First-principles data

r2SCAN meta-GGA gives intermetallic Mg2FeCo3 (R-3m) a real part of the dielectric function at 633 nm of -12 and an ε″(633 nm) of 19.
r2SCAN meta-GGA predicts that CuSbBO5 (C2/c) has a formation energy of -1.6 eV/atom.